Calculated properties

formula, space group, functional, remark, volume [Å³ per atom]
CdZnSi2As4, "I-4, No. 82", DFT-LDA, -, 22.0
CaMgS2, Cmcm, PET-OMat-S (machine-learned potential), -, 22.6
Ti6CuRhPt4, I4/mmm, DFT (PBEsol), -, 14.7
La4Co2Si3Ge, Cm, PET-OMat-S (machine-learned potential), -, 22.5
MgCdSc3Ag, "I4/mmm, No. 139", DFT (PBEsol), -, 20.9
HfW2TiO8, "Immm, No. 71", r2SCAN meta-GGA, -, 11.3
ordered AlAs0.6Sb0.4, "Imm2, No. 44", r2SCAN meta-GGA, -, 25.3
AlGeO3, P-31m, HSE06 hybrid DFT, -, 11.6
PbGeSi14C4, "P1, No. 1", PET-MAD-S 1.6 (machine-learned potential), -, 16.7
MnRu5Al10, "I4mm, No. 107", PET-OMat-S (machine-learned potential), -, 13.9
LiAl3Cu12, "Im-3m, No. 229", DFT (PBEsol), -, 11.9
Pb3Se2S, "Cmcm, No. 63", HSE06 hybrid DFT, -, 28.8
SrCa3Cd4P6, "Cm, No. 8", DFT (PBEsol), -, 22.1
Mg2SeS, Fmm2, LAK, -, 30.5
SrFeSn3, Fmm2, SevenNet-0 (machine-learned potential), -, 25.6
Pd2Ag7, "P-31m, No. 162", EAM (force field), -, 16.5
TaAg4, "I4/m, No. 87", r2SCAN-L, -, 17.5
3R-ScAgO2, -, r2SCAN meta-GGA, -, 13.9
RbLiZnTe2, I-4m2, MACE-MPA-0 (machine-learned potential), -, 31.3
Ir3Al4, "R-3m, No. 166", DFT (PBEsol), -, 14.7
RbMn4CrS8, Cm, SevenNet-l3i5 (machine-learned potential), -, 17.7
TlCu3Se2, C2/m, DFT (PBEsol), -, 18.8
AgAl6, "C2/m, No. 12", EAM (force field), -, 16.6
HfU3N4, Pm-3m, MACE-MPA-0 (machine-learned potential), -, 13.8
CsRbAg6Te2S2, "Cm, No. 8", HSE06 hybrid DFT, -, 36.2
ScRhPtSn, "I-4m2, No. 119", DFT (PBEsol), -, 16.5
CuSbS, "Pnma, No. 62", SevenNet-0 (machine-learned potential), -, 22.8
SrMgPd, Pnma, r2SCAN meta-GGA, -, 24.9
Ti4CrN5, I4/mmm, MACE-MPA-0 (machine-learned potential), not the ground state, 9.4
La4CoTe2, "I4/mmm, No. 139", r2SCAN meta-GGA, -, 30.8
ordered Na0.8Li0.2I, "Immm, No. 71", r2SCAN meta-GGA, -, 32.5
ScZrIrCo, "F-43m, No. 216", PET-OMat-S (machine-learned potential), -, 16.8